Relaxed structures from a DFT study of the reaction Si-C + H2S → Si-SH + H-C of one molecule with one Si-C bond in amorphous silicon oxycarbide with 9% C and no H (modelled as Si42C10O64)

They can include metastable forms, forms that only their symmetry keeps from distorting, and reference structures, such as a clean host or a free molecule. Many lattices were held, and may come from another functional. Learned potentials proposed many of the starting structures, and made any amorphous part.

A cell of the film with the gas or its products, at a minimum along the reaction's path (10 C, 2 H, 64 O, 1 S and 42 Si atoms), relaxed in r2SCAN+rVV10:
119
Lattice="11.5211 0.0333 0.2848 0.0338 11.5168 0.5109 0.2905 0.5199 11.7174" pbc="T T T"
O 0.263 8.871 0.519
Si 11.076 0.756 0.643
Si 7.93 7.449 0.687
O 4.888 2.685 0.89
C 4.307 5.549 0.906
O 9.738 1.366 1.361
O 1.632 4.488 1.448
Si 0.425 3.36 1.538
O 6.983 4.54 1.53
O 11.369 6.466 1.474
O 2.73 1.279 1.633
O 6.623 7.127 1.6
O 8.799 8.452 1.639
Si 9.986 5.627 1.653
Si 5.898 5.733 1.903
O 10.481 4.126 1.989
Si 0.539 9.323 2.044
Si 4 2.173 2.14
Si 2.958 5.15 2.176
C 0.273 11.151 2.222
O 7.422 1.438 2.386
Si 1.501 0.686 2.566
O 1.996 8.874 2.571
Si 8.933 1.067 2.71
O 4.891 1.159 3.038
O 9.279 6.28 2.954
C 0.77 2.346 3.12
O 2.6 6.467 3.101
Si 9.217 7.912 3.14
C 3.587 3.692 3.195
O 5.561 5.633 3.484
Si 6.34 1.636 3.555
O 9.078 11.006 3.627
C 10.769 8.715 3.663
Si 2.479 7.944 3.811
O 6.318 3.191 3.908
Si 10.59 10.52 3.887
O 9.567 1.767 4.029
Si 2.104 3.225 4.139
Si 5.113 4.213 4.151
O 2.192 11.232 4.227
O 8.11 8.087 4.298
O 3.911 8.572 4.3
Si 10.909 2.393 4.663
O 1.415 4.585 4.731
O 6.82 0.84 4.839
O 10.452 3.885 5.129
O 2.569 2.22 5.342
O 11.312 10.858 5.315
Si 11.201 8.032 5.386
C 1.433 8.453 5.377
Si 1.364 10.369 5.356
O 11.02 6.417 5.458
O 3.61 6.497 5.724
O 5.908 7.736 5.691
Si 4.342 7.975 5.746
Si 7.39 8.316 5.705
O 5.055 4.332 5.759
Si 11.51 4.92 5.756
O 11.575 1.739 6.035
O 7.351 9.899 5.972
Si 1.564 1.384 6.303
Si 6.574 11.226 6.424
O 4.976 10.93 6.462
Si 4.17 5.295 6.67
O 10.345 8.625 6.671
C 1.937 11.089 6.925
O 0.271 4.583 7.044
O 8.079 7.588 6.975
O 2.96 4.43 7.247
Si 1.877 8.08 7.238
C 3.688 8.645 7.41
Si 3.716 10.58 7.428
O 5.009 6.071 7.82
Si 9.243 8.312 7.843
O 7.221 11.744 7.804
O 1.846 1.79 7.855
S 8.223 4.387 7.948
Si 1.581 4.955 7.919
O 1.655 6.587 7.856
H 7.044 5.026 8.004
O 0.881 8.977 8.223
H 7.689 3.227 8.363
Si 0.919 10.581 8.43
Si 4.645 7.48 8.569
O 8.708 9.673 8.561
O 3.976 11.589 8.73
Si 2.659 0.818 8.917
O 11.055 11.448 8.923
O 9.714 7.28 8.992
O 6.014 8.194 9.069
Si 7.845 10.963 9.073
O 1.586 4.211 9.338
O 8.739 0.438 9.433
Si 10.3 0.82 9.594
O 10.464 2.449 9.56
O 1.766 11.025 9.765
O 3.871 6.971 9.901
O 6.53 10.578 9.969
O 10.77 5.087 10.106
O 2.855 1.807 10.158
Si 10.283 6.619 10.353
Si 6.242 9.064 10.43
Si 2.209 3.285 10.519
Si 10.54 3.602 10.736
O 11.621 7.511 10.696
O 3.588 4.13 10.862
O 6.469 4.757 10.908
O 7.661 8.668 11.08
O 9.003 3.726 11.396
O 4.967 8.754 11.408
Si 3.99 7.416 11.466
C 0.597 2.973 11.582
Si 4.976 4.506 11.638
O 10.934 11.936 11.563
Si 7.941 4.921 11.74
C 9.141 6.448 11.845
O 2.445 7.71 11.839
Si 0.846 7.863 11.78

A cell of the film after the reaction (10 C, 2 H, 64 O, 1 S and 42 Si atoms), relaxed in r2SCAN+rVV10:
119
Lattice="11.5211 0.0333 0.2848 0.0338 11.5168 0.5109 0.2905 0.5199 11.7174" pbc="T T T"
O 0.288 8.871 0.473
Si 10.976 0.741 0.614
C 4.32 5.39 0.745
Si 8.06 7.528 0.652
O 6.961 4.456 0.756
O 4.795 2.553 0.973
O 9.633 1.325 1.334
O 1.65 4.443 1.434
O 0.131 6.525 1.366
O 6.754 6.94 1.413
Si 0.409 3.355 1.498
Si 5.994 5.54 1.543
O 2.65 1.242 1.631
Si 10.224 5.787 1.717
O 8.673 8.581 1.741
O 10.531 4.222 1.96
Si 0.502 9.32 2.02
Si 3.001 5.105 2.115
Si 3.912 2.082 2.219
C 0.202 11.148 2.19
O 7.318 1.318 2.337
Si 1.417 0.667 2.55
O 1.962 8.87 2.554
Si 8.847 1.033 2.692
O 9.372 6.352 2.967
O 2.726 6.46 3.019
O 4.786 1.049 3.114
C 0.714 2.341 3.092
O 5.788 5.365 3.146
C 3.571 3.664 3.198
Si 9.18 7.965 3.179
Si 6.272 1.49 3.545
C 10.754 8.737 3.649
O 9.037 10.992 3.667
Si 2.512 7.926 3.753
O 6.298 3.031 3.936
Si 10.56 10.526 3.88
O 9.49 1.798 3.976
Si 5.169 4.156 4.039
Si 2.054 3.238 4.111
O 2.153 11.212 4.182
O 3.941 8.572 4.256
O 8.121 8.045 4.383
Si 10.842 2.395 4.625
O 1.362 4.62 4.643
O 6.852 0.686 4.778
O 10.397 3.891 5.101
O 2.49 2.229 5.321
Si 11.198 8.036 5.346
C 1.442 8.422 5.321
Si 1.349 10.341 5.314
O 11.301 10.865 5.295
O 10.973 6.428 5.456
O 5.135 4.459 5.628
Si 11.471 4.927 5.702
O 3.588 6.513 5.67
O 5.921 7.652 5.715
Si 4.358 7.973 5.706
Si 7.407 8.238 5.798
O 11.505 1.728 5.997
O 7.308 9.808 6.082
Si 1.494 1.36 6.263
O 4.945 10.935 6.433
Si 6.552 11.167 6.437
Si 4.181 5.304 6.585
O 10.351 8.679 6.61
C 1.908 11.066 6.879
O 0.273 4.55 6.971
O 2.99 4.393 7.149
O 8.157 7.549 7.06
Si 1.884 8.033 7.173
C 3.68 8.643 7.355
Si 3.684 10.57 7.389
O 1.792 1.736 7.82
Si 1.6 4.898 7.83
O 4.965 6.076 7.781
O 1.681 6.532 7.784
O 7.182 11.747 7.795
Si 9.338 8.354 7.856
O 0.882 8.92 8.156
Si 0.894 10.52 8.369
Si 4.625 7.504 8.518
O 8.724 9.699 8.54
O 3.939 11.562 8.704
H 6.623 5.512 8.815
Si 2.596 0.753 8.878
O 11.032 11.386 8.87
O 10.054 7.475 9.009
O 6.009 8.204 9.008
Si 7.844 10.978 9.051
O 1.534 4.121 9.229
S 7.906 5.438 9.194
O 8.732 0.477 9.384
O 10.555 2.422 9.427
Si 10.306 0.807 9.52
O 1.73 10.941 9.712
O 3.84 7.006 9.846
O 6.552 10.558 9.963
O 2.713 1.714 10.145
O 10.71 5.089 10.075
Si 10.55 6.699 10.347
O 0.493 7.305 10.442
Si 6.329 9.021 10.387
Si 2.007 3.17 10.462
Si 10.493 3.563 10.622
O 5.968 3.919 10.56
O 3.279 4.002 10.995
Si 7.511 4.35 10.951
O 7.779 8.67 11.005
O 8.916 3.525 11.155
Si 4.083 7.358 11.415
O 5.12 8.641 11.409
C 0.466 2.951 11.54
O 10.889 11.928 11.512
Si 4.739 4.222 11.596
H 8.893 5.914 11.831
Si 1.051 7.873 11.838
C 9.573 6.759 11.912
O 2.643 7.834 11.938

A cell of the film with the gas or its products, at a minimum along the reaction's path (10 C, 2 H, 64 O, 1 S and 42 Si atoms), relaxed in r2SCAN+rVV10:
119
Lattice="11.4653 -0.0098 0.0348 -0.0104 11.7536 -0.1837 0.0364 -0.1831 11.8966" pbc="T T T"
O 2.205 5.464 -0.073
Si 0.791 6.219 0.003
O 0.999 7.826 0.029
Si 11.197 8.832 -0.022
Si 8.052 8.55 0.189
Si 5.232 9.422 0.325
O 3.263 0.551 0.356
Si 2.48 3.918 0.404
O 0.146 10.27 0.515
O 9.181 5.376 0.598
Si 5.498 3.898 0.67
O 1.058 3.292 0.898
Si 8.637 3.908 1.022
C 9.718 8.213 1.026
O 3.838 9.192 1.172
C 6.838 9.455 1.284
Si 9.909 6.423 1.606
C 7.801 1.105 1.747
C 3.823 3.889 1.668
C 0.195 5.838 1.739
Si 3.06 0.159 1.932
C 6.952 4.032 1.855
O 4.045 6.741 2.009
Si 0.297 10.832 2.007
O 11.102 0.536 2.116
Si 0.091 3.916 2.069
Si 7.416 11.123 2.079
C 9.865 3.191 2.189
O 1.881 10.93 2.249
O 9.003 10.759 2.273
O 4.48 11.376 2.272
Si 9.721 1.321 2.439
Si 3.672 8.25 2.486
O 6.716 6.815 2.557
Si 9.557 9.261 2.593
O 2.768 1.514 2.712
Si 6.89 2.425 2.81
Si 3.818 5.359 2.825
Si 6.788 8.409 2.802
O 2.074 8.072 2.93
Si 3.835 2.647 3.104
O 9.274 6.166 3.096
O 11.061 9.727 3.079
Si 6.659 5.324 3.202
Si 1.153 6.681 3.191
O 5.356 2.077 3.26
O 0.76 3.512 3.514
O 8.307 8.674 3.495
C 5.161 8.915 3.611
Si 5.092 10.746 3.63
O 6.653 11.24 3.556
O 5.143 4.974 3.667
Si 9.363 3.096 4.012
C 2.41 5.638 4.046
O 9.818 1.513 4.117
O 7.738 2.857 4.148
O 11.428 6.735 4.373
O 3.183 3.121 4.544
Si 10.004 5.972 4.547
Si 1.81 4.012 4.642
O 7.348 5.389 4.675
O 4.099 11.189 4.839
O 9.953 4.349 4.866
O 4.51 6.941 5.188
Si 5.41 8.239 5.31
Si 3.001 6.563 5.531
O 9.257 6.699 5.771
O 6.872 7.742 5.785
Si 7.677 6.345 5.934
O 2.071 7.864 5.947
O 1.062 4.062 6.098
Si 4.059 10.613 6.359
O 4.892 9.231 6.457
O 3.313 5.734 6.902
O 2.593 10.261 6.953
O 4.934 -0.077 7.346
O 7.434 5.556 7.308
Si 1.904 8.815 7.285
Si 0.831 4.418 7.672
O 0.387 9.143 7.761
O 1.184 5.966 8.105
O 10.768 4.503 8.259
Si 2.755 6.332 8.311
O 2.757 7.957 8.431
O 1.864 3.464 8.497
O 10.23 7.26 8.593
Si 5.715 0.004 8.732
O 9.404 10.008 8.674
O 6.548 1.383 8.759
Si 10.585 8.837 8.793
O 6.785 10.573 8.839
O 4.514 3.038 8.915
Si 7.398 5.298 8.9
H 11.219 0.457 9.313
O 6.951 3.82 9.323
Si 10.364 5.766 9.274
Si 3.166 3.742 9.428
O 3.392 5.384 9.451
O 6.304 6.346 9.484
Si 5.934 2.624 9.606
O 8.823 5.463 9.627
Si 8.174 10.478 9.7
O 4.477 0.163 9.794
O 11.016 8.947 10.328
S 11.422 1.179 10.428
H 1.177 0.658 10.578
O 11.294 5.734 10.645
O 8.177 9.222 10.717
O 8.195 0.113 10.81
O 2.962 3.065 10.893
Si 6.017 6.546 11.062
O 5.171 7.935 11.219
Si 4.689 0.422 11.383
C 5.834 2.014 11.448
O 8.544 2.718 11.619
O 5.479 5.101 11.639
O 5.368 10.724 11.568
Si 7.649 1.346 11.797
O 7.428 6.922 11.769

A cell of the film with the gas or its products, at a minimum along the reaction's path (10 C, 2 H, 64 O, 1 S and 42 Si atoms), relaxed in r2SCAN+rVV10:
119
Lattice="11.4653 -0.0098 0.0348 -0.0104 11.7536 -0.1837 0.0364 -0.1831 11.8966" pbc="T T T"
Si 0.785 6.222 -0.012
O 0.991 7.829 0.013
Si 11.185 8.831 -0.044
Si 8.044 8.553 0.171
O 3.26 0.559 0.342
Si 5.226 9.423 0.309
Si 2.472 3.92 0.391
O 0.131 10.277 0.485
O 9.177 5.378 0.581
Si 5.495 3.899 0.652
O 1.053 3.298 0.887
Si 8.633 3.909 1.002
C 9.71 8.213 1.008
O 3.832 9.192 1.157
C 6.831 9.456 1.269
C 3.819 3.89 1.65
Si 9.903 6.425 1.59
C 7.798 1.106 1.725
C 0.19 5.841 1.724
C 6.948 4.033 1.836
Si 3.055 0.161 1.916
O 4.04 6.741 1.993
Si 0.288 10.833 1.981
O 11.094 0.537 2.094
Si 0.084 3.92 2.055
Si 7.411 11.124 2.061
C 9.86 3.194 2.172
O 1.872 10.93 2.218
O 8.997 10.759 2.256
O 4.473 11.374 2.256
Si 9.715 1.325 2.418
O 6.712 6.815 2.54
Si 3.668 8.25 2.47
Si 9.55 9.261 2.575
O 2.762 1.514 2.7
Si 6.886 2.425 2.79
Si 3.815 5.359 2.808
Si 6.783 8.41 2.787
O 2.069 8.073 2.915
Si 3.831 2.647 3.087
O 9.269 6.167 3.081
O 11.058 9.726 3.053
O 5.352 2.076 3.239
Si 6.655 5.324 3.185
Si 1.149 6.682 3.176
O 0.753 3.515 3.501
O 8.302 8.674 3.479
O 6.647 11.242 3.537
O 5.139 4.974 3.649
C 5.156 8.914 3.596
Si 5.087 10.746 3.613
Si 9.356 3.096 3.995
C 2.407 5.639 4.029
O 9.812 1.513 4.096
O 7.731 2.858 4.129
O 11.425 6.733 4.36
O 3.18 3.122 4.527
Si 9.998 5.972 4.532
Si 1.808 4.013 4.625
O 7.343 5.39 4.658
O 4.093 11.189 4.821
O 9.947 4.349 4.851
O 4.511 6.938 5.178
Si 5.405 8.241 5.295
Si 3 6.563 5.513
O 9.253 6.699 5.755
O 6.87 7.747 5.766
Si 7.672 6.348 5.916
O 2.071 7.862 5.929
O 1.064 4.058 6.085
Si 4.049 10.613 6.342
O 4.889 9.234 6.441
O 3.306 5.729 6.885
O 2.584 10.258 6.93
O 4.92 -0.073 7.33
O 7.427 5.561 7.291
Si 1.895 8.816 7.266
Si 0.82 4.424 7.653
O 0.375 9.124 7.734
O 1.176 5.968 8.083
O 10.761 4.498 8.249
Si 2.747 6.334 8.291
O 2.751 7.957 8.412
O 1.825 3.457 8.508
O 10.217 7.256 8.574
O 9.378 9.987 8.645
Si 5.703 0.006 8.713
O 6.535 1.387 8.737
Si 10.574 8.838 8.768
O 6.772 10.576 8.822
O 4.494 3.034 8.901
Si 7.387 5.301 8.882
O 6.931 3.825 9.301
Si 10.351 5.768 9.261
Si 3.15 3.741 9.416
O 3.376 5.379 9.431
O 6.296 6.35 9.467
Si 5.92 2.624 9.587
O 8.812 5.456 9.613
H 0.36 1.802 9.682
Si 8.165 10.476 9.675
O 4.469 0.166 9.779
S 0.084 0.654 10.32
O 10.996 8.934 10.307
O 11.288 5.731 10.629
O 8.164 9.229 10.704
O 8.192 0.114 10.786
H 1.28 0.641 10.928
O 2.938 3.059 10.878
Si 6.011 6.549 11.046
O 5.164 7.937 11.204
Si 4.686 0.424 11.366
C 5.83 2.016 11.429
O 8.543 2.72 11.599
O 5.473 5.102 11.622
O 5.361 10.726 11.554
Si 7.649 1.347 11.773
O 2.236 5.282 11.806
O 7.422 6.924 11.751

A cell of the film with the gas or its products, at a minimum along the reaction's path (10 C, 2 H, 64 O, 1 S and 42 Si atoms), relaxed in r2SCAN+rVV10:
119
Lattice="11.4653 -0.0098 0.0348 -0.0104 11.7536 -0.1837 0.0364 -0.1831 11.8966" pbc="T T T"
Si 11.274 8.901 -0.055
H 11.216 11.669 -0.067
Si 8.095 8.576 0.085
S 10.634 1.111 0.205
Si 5.298 9.428 0.229
O 3.272 0.426 0.332
Si 2.534 3.977 0.333
Si 5.518 3.897 0.6
O 9.186 5.382 0.552
O 0.432 10.139 0.742
O 1.102 3.416 0.838
C 9.764 8.263 0.928
Si 8.661 3.89 0.952
O 3.913 9.196 1.081
C 6.888 9.439 1.202
C 7.452 1.046 1.546
Si 9.924 6.466 1.523
C 3.852 3.894 1.616
C 0.233 5.949 1.648
H 8.542 1.175 1.656
C 6.978 3.998 1.816
Si 3.207 0.054 1.929
O 4.076 6.759 1.945
Si 0.138 4.082 1.977
Si 7.467 11.085 2.001
C 9.982 3.248 2.086
O 9.095 10.818 2.157
O 4.704 11.414 2.18
Si 10.634 1.422 2.334
Si 0.657 10.558 2.286
Si 3.72 8.278 2.409
O 2.27 10.649 2.425
O 6.777 6.795 2.489
Si 9.604 9.303 2.518
O 2.838 1.43 2.65
O 0.301 0.339 2.684
Si 6.853 2.378 2.743
Si 6.837 8.394 2.714
Si 3.849 5.38 2.765
O 2.103 8.089 2.842
O 9.319 6.205 3.023
Si 3.823 2.632 3.052
Si 6.684 5.306 3.133
Si 1.179 6.711 3.131
O 11.108 9.547 3.163
O 5.346 2.13 3.31
O 0.788 3.595 3.412
O 8.347 8.701 3.397
C 5.218 8.909 3.528
O 6.792 11.179 3.531
O 5.166 5.014 3.619
Si 5.215 10.74 3.565
Si 9.439 3.048 3.85
O 10.146 1.573 3.947
O 7.856 2.657 4.007
C 2.441 5.668 3.974
O 11.465 6.687 4.326
O 3.144 3.117 4.473
Si 10.028 5.941 4.473
Si 1.816 4.06 4.576
O 7.398 5.313 4.595
O 4.174 11.194 4.727
O 9.951 4.317 4.751
O 4.504 6.983 5.144
Si 5.451 8.245 5.23
Si 3.001 6.589 5.469
O 9.283 6.65 5.713
O 6.903 7.695 5.674
Si 7.7 6.296 5.847
O 2.043 7.869 5.89
O 1.055 4.125 6.023
Si 4.083 10.621 6.246
O 4.964 9.267 6.367
O 3.308 5.743 6.833
O 2.61 10.257 6.814
O 7.426 5.529 7.224
Si 1.915 8.837 7.223
O 4.886 -0.036 7.255
Si 0.812 4.492 7.594
O 0.424 9.179 7.773
O 1.191 6.028 8.045
O 10.746 4.6 8.158
Si 2.77 6.365 8.24
O 2.805 7.989 8.349
O 1.792 3.507 8.45
Si 5.671 0.003 8.638
O 9.401 10.06 8.605
O 6.484 1.393 8.664
O 6.749 10.564 8.695
O 4.45 3.058 8.776
Si 7.39 5.284 8.817
O 10.296 7.371 8.796
Si 10.631 8.967 8.844
O 6.911 3.816 9.236
Si 3.127 3.769 9.342
Si 10.365 5.794 9.261
O 3.385 5.404 9.378
O 6.309 6.34 9.404
Si 5.857 2.641 9.488
O 8.815 5.467 9.542
Si 8.125 10.503 9.582
O 4.434 0.131 9.709
O 11.047 9.317 10.375
O 8.072 0.153 10.646
O 11.31 5.613 10.606
O 8.159 9.258 10.616
O 2.951 3.104 10.815
Si 6.065 6.552 10.988
O 5.222 7.939 11.132
Si 4.652 0.388 11.296
C 5.734 2.046 11.313
O 5.417 10.72 11.451
Si 7.496 1.359 11.635
O 8.432 2.723 11.562
O 5.529 5.117 11.596
O 7.489 6.938 11.665
O 1.045 7.649 11.653
O 2.312 5.348 11.771
Si 0.868 6.052 11.796

A cell of the film after the reaction (10 C, 2 H, 64 O, 1 S and 42 Si atoms), relaxed in r2SCAN+rVV10:
119
Lattice="11.4653 -0.0098 0.0348 -0.0104 11.7536 -0.1837 0.0364 -0.1831 11.8966" pbc="T T T"
Si 11.284 8.931 -0.045
Si 8.108 8.588 0.088
Si 5.309 9.437 0.228
O 3.282 0.43 0.323
S 10.77 0.833 0.271
Si 2.527 3.98 0.32
Si 5.518 3.906 0.593
O 9.194 5.38 0.551
O 1.088 3.413 0.813
O 0.411 10.172 0.76
C 9.771 8.271 0.932
Si 8.665 3.893 0.959
O 3.923 9.201 1.076
C 6.897 9.447 1.205
C 7.468 1.049 1.544
Si 9.93 6.473 1.519
H 8.561 1.178 1.644
C 3.847 3.899 1.605
C 0.238 5.949 1.647
C 6.98 4.002 1.808
Si 3.205 0.055 1.918
O 4.077 6.763 1.937
Si 0.141 4.08 1.971
Si 7.476 11.088 2.009
C 9.989 3.238 2.084
O 9.099 10.819 2.193
O 4.703 11.419 2.175
Si 0.657 10.555 2.304
Si 10.642 1.409 2.361
Si 3.723 8.283 2.402
O 2.273 10.649 2.418
O 6.776 6.799 2.479
Si 9.61 9.3 2.531
O 2.833 1.434 2.634
Si 6.856 2.382 2.737
Si 6.841 8.397 2.713
O 0.29 0.324 2.775
Si 3.849 5.383 2.756
O 2.109 8.092 2.841
Si 3.821 2.633 3.039
O 9.322 6.205 3.018
Si 6.686 5.312 3.127
Si 1.182 6.716 3.128
O 11.116 9.526 3.176
O 5.346 2.131 3.289
O 0.799 3.592 3.4
O 8.348 8.695 3.403
C 5.22 8.913 3.525
O 6.788 11.189 3.532
O 5.168 5.013 3.607
Si 5.213 10.745 3.56
Si 9.436 3.058 3.852
O 10.134 1.584 3.965
O 7.85 2.674 4.004
C 2.445 5.672 3.969
O 11.47 6.692 4.324
O 3.15 3.118 4.463
Si 10.031 5.949 4.469
Si 1.821 4.061 4.569
O 7.397 5.324 4.59
O 9.955 4.325 4.748
O 4.176 11.2 4.726
O 4.515 6.981 5.141
Si 5.455 8.249 5.227
Si 3.009 6.593 5.463
O 9.286 6.658 5.708
O 6.907 7.704 5.677
Si 7.703 6.304 5.844
O 2.056 7.877 5.883
O 1.058 4.128 6.015
Si 4.092 10.627 6.244
O 4.966 9.269 6.365
O 3.312 5.745 6.826
O 2.619 10.266 6.816
O 4.906 -0.035 7.25
O 7.433 5.533 7.221
Si 1.925 8.844 7.217
Si 0.819 4.498 7.586
O 0.434 9.184 7.763
O 1.197 6.035 8.036
O 10.756 4.605 8.16
Si 2.777 6.371 8.233
O 2.814 7.994 8.342
O 1.8 3.513 8.442
Si 5.688 0.011 8.634
O 9.42 10.073 8.607
O 6.496 1.405 8.659
O 6.771 10.58 8.702
O 4.46 3.067 8.77
Si 7.4 5.293 8.814
O 10.293 7.379 8.764
Si 10.644 8.972 8.838
O 6.922 3.826 9.238
Si 3.135 3.776 9.333
Si 10.373 5.812 9.251
O 3.391 5.41 9.372
O 6.319 6.349 9.401
Si 5.866 2.65 9.483
O 8.825 5.474 9.539
Si 8.149 10.519 9.586
O 4.449 0.138 9.702
O 11.067 9.292 10.366
O 8.103 0.178 10.644
O 11.316 5.652 10.602
O 8.174 9.277 10.623
O 2.955 3.109 10.805
Si 6.077 6.563 10.985
O 5.235 7.949 11.13
Si 4.66 0.392 11.29
C 5.741 2.055 11.308
O 5.432 10.729 11.448
Si 7.493 1.363 11.635
O 8.459 2.715 11.564
O 5.538 5.128 11.592
H 10.322 1.791 11.669
O 7.502 6.949 11.659
O 1.06 7.674 11.691
O 2.309 5.352 11.762
Si 0.874 6.076 11.799

A cell of the film with the gas or its products, at a minimum along the reaction's path (10 C, 2 H, 64 O, 1 S and 42 Si atoms), relaxed in r2SCAN+rVV10:
119
Lattice="12.1767 0.158 0.2167 0.1586 11.6059 -0.4266 0.2166 -0.4225 12.1184" pbc="T T T"
Si 0.805 10.53 -0.343
Si 2.37 4.121 0.074
O 7.167 9.607 0.109
Si 4.469 6.088 0.222
C 3.713 2.864 0.504
C 4.896 7.913 0.463
Si 3.1 8.664 0.589
Si 11.93 4.9 0.782
Si 5.446 3.359 0.869
O 3.476 0.208 0.963
O 6.442 2.049 1.004
O 10.745 5.966 0.964
C 11.39 3.119 1.074
C 1.682 7.519 1.057
Si 9.444 2.938 1.169
O 0.52 10.166 1.21
C 8.334 4.57 1.333
C 1.284 4.603 1.631
Si 7.713 9.962 1.562
O 7.578 11.525 1.639
Si 3.148 1.602 1.73
O 3.798 5.822 1.773
O 3.15 9.701 1.836
Si 0.562 8.719 1.932
O 9.263 9.733 1.943
Si 9.544 5.73 1.969
O 1.585 1.808 2.138
Si 2.217 6.126 2.228
Si 5.744 7.818 2.233
O 11.287 8.198 2.179
Si 7.289 1.47 2.299
Si 0.521 3.032 2.338
O 8.776 2.124 2.436
O 5.701 3.953 2.395
O 8.933 7.15 2.366
O 6.393 6.374 2.516
O 6.906 8.923 2.493
Si 7.007 4.871 2.661
Si 9.812 8.455 2.73
O 5.245 10.914 2.928
O 3.941 1.63 3.147
Si 4.071 9.809 3.141
O 10.196 4.987 3.271
O 4.648 8.298 3.355
O 0.926 8.951 3.497
O 6.489 1.575 3.722
O 2.011 6.638 3.79
Si 5.085 0.823 3.969
O 12.192 3.152 4.101
H 4.223 4.142 4.148
O 7.707 4.631 4.116
O 9.776 8.533 4.34
O 3.171 10.367 4.329
Si 9.268 4.698 4.587
Si 1.116 7.781 4.601
O 9.821 3.32 5.236
O 11.884 7.227 5.204
S 3.494 4.003 5.269
Si 10.291 7.456 5.437
O 4.701 0.631 5.545
Si 11.416 3.061 5.528
O 9.509 6.024 5.481
H 3.705 5.282 5.623
Si 3.316 -0.14 5.909
O 2.139 0.959 5.886
O 1.69 8.517 5.945
O 11.755 1.671 6.306
O 11.795 4.232 6.593
O 3.338 10.533 6.816
Si 0.878 0.958 6.907
O 9.946 8.11 6.854
O 0.8 10.986 6.901
Si 1.893 9.755 7.006
Si 11.148 4.621 8.039
O 1.347 1.918 8.135
O 11.294 6.227 8.146
O 9.596 4.105 8.189
Si 10.331 7.511 8.293
O 1.846 9.131 8.488
O 2.363 4.433 8.743
O 11.031 8.779 9.003
O 7.051 3.433 9.07
O 4.964 5.012 9.118
O 9.031 6.971 9.102
Si 1.335 3.201 9.161
O 11.996 3.933 9.226
O 3.361 7.053 9.163
Si 8.665 3.352 9.289
O 9.139 1.799 9.396
Si 3.436 5.43 9.491
Si 2.312 8.208 9.713
O 4.657 2.549 9.91
Si 5.709 3.808 9.922
O 9.879 11.024 10.02
O 6.88 7.93 10.164
O 1.145 7.247 10.341
Si 10.567 9.582 10.324
O 3.61 0.228 10.526
Si 8.418 7.488 10.503
Si 9.891 1.019 10.601
O 11.475 1.388 10.6
O 8.866 4.063 10.731
Si 3.558 1.812 10.868
C 1.814 2.547 10.854
O 5.297 9.894 10.93
O 9.493 8.597 11.032
C 2.662 9.289 11.221
O 11.885 9.798 11.197
Si 3.898 10.65 11.2
O 0.514 5.019 11.309
C 3.181 5.285 11.316
Si 6.113 8.598 11.434
Si 1.575 6.242 11.548
Si 0.37 1.55 11.573
C 6.062 4.344 11.739
O 8.238 6.363 11.661
Si 7.911 4.773 11.854
O 0.967 0.106 12.044
O 9.287 1.564 12.007

A cell of the film with the gas or its products, at a minimum along the reaction's path (10 C, 2 H, 64 O, 1 S and 42 Si atoms), relaxed in r2SCAN+rVV10:
119
Lattice="12.1767 0.158 0.2167 0.1586 11.6059 -0.4266 0.2166 -0.4225 12.1184" pbc="T T T"
Si 0.759 10.461 -0.351
Si 2.271 4.01 0.039
Si 4.349 5.955 0.111
C 4.649 7.762 0.155
C 3.63 2.781 0.509
Si 2.975 8.527 0.462
O 6.932 9.118 0.619
Si 11.832 4.829 0.75
Si 5.361 3.307 0.886
O 3.259 0.118 1.028
O 6.355 1.995 1.009
O 10.658 5.901 0.951
C 1.581 7.404 0.98
C 11.294 3.053 1.067
Si 9.351 2.881 1.165
H 5.032 7.777 1.19
O 0.552 10.085 1.211
C 8.225 4.535 1.355
O 7.48 11.4 1.522
C 1.198 4.527 1.58
O 3.735 5.737 1.679
Si 3.041 1.547 1.753
O 3.191 9.449 1.773
Si 0.516 8.615 1.887
Si 7.613 9.85 1.866
Si 9.457 5.685 1.963
O 9.218 9.718 2.05
Si 2.168 6.032 2.145
O 11.222 8.151 2.104
Si 7.23 1.35 2.245
O 1.487 1.761 2.173
Si 0.43 2.989 2.328
O 8.707 2.018 2.408
O 5.623 3.964 2.385
O 8.877 7.124 2.352
Si 6.932 4.834 2.751
Si 9.79 8.401 2.752
O 5.2 10.846 2.803
O 6.407 6.387 2.874
O 3.881 1.58 3.144
Si 4.054 9.723 3.075
O 7.105 9.037 3.195
O 10.115 4.925 3.256
O 4.692 8.311 3.538
O 0.891 8.792 3.455
O 6.453 1.459 3.678
O 2.009 6.494 3.728
Si 6.224 7.769 3.726
Si 5.035 0.736 3.904
O 12.163 3.157 4.113
O 7.671 4.471 4.169
O 3.081 10.388 4.164
O 9.838 8.394 4.36
Si 9.237 4.583 4.594
Si 1.117 7.626 4.554
O 9.793 3.197 5.216
O 11.91 7.054 5.209
Si 3.433 11.386 5.394
O 4.688 0.51 5.483
Si 11.384 2.983 5.532
O 9.531 5.882 5.513
Si 10.322 7.309 5.457
S 6.599 7.33 5.746
O 2.145 0.923 5.89
O 1.711 8.386 5.872
H 6.367 8.6 6.128
O 11.745 1.574 6.261
O 11.724 4.138 6.625
O 3.334 10.399 6.691
O 0.798 10.862 6.799
Si 0.854 0.851 6.872
O 9.996 7.995 6.866
Si 1.89 9.631 6.919
O 1.271 1.772 8.141
Si 11.067 4.515 8.072
O 9.508 4.017 8.203
O 11.218 6.116 8.24
Si 10.283 7.427 8.337
O 1.821 9.031 8.41
O 2.267 4.299 8.685
Si 1.255 3.068 9.148
O 6.967 3.329 9.053
O 4.871 4.889 9.082
O 3.276 6.931 9.12
O 8.94 6.961 9.122
O 10.947 8.696 9.078
O 11.907 3.78 9.232
Si 8.576 3.256 9.296
O 9.053 1.702 9.391
Si 3.335 5.302 9.434
Si 2.25 8.115 9.656
O 4.572 2.437 9.895
Si 5.622 3.696 9.902
O 9.787 10.942 10.059
O 6.896 8.103 10.248
O 1.07 7.168 10.287
Si 10.482 9.511 10.393
Si 8.357 7.461 10.542
O 3.591 0.121 10.569
Si 9.796 0.939 10.61
O 11.38 1.294 10.608
O 8.766 3.961 10.744
C 1.732 2.425 10.841
Si 3.49 1.707 10.878
O 9.402 8.557 11.143
C 3.054 5.134 11.245
C 2.598 9.22 11.158
O 11.809 9.721 11.249
O 5.336 9.945 11.227
O 0.383 4.925 11.252
Si 3.849 10.574 11.277
Si 1.469 6.127 11.476
Si 0.278 1.466 11.572
O 8.113 6.272 11.606
Si 6.051 8.536 11.561
C 5.967 4.243 11.709
Si 7.803 4.693 11.85
O 9.184 1.516 11.999
O 0.877 0.036 12.061
